DFT results

At the DFT (r2SCAN) level, Ca3Hg (space group Cmcm) shows an electronic density of states near the Fermi level (within about 0.2 eV) of 0.996 states/eV per atom.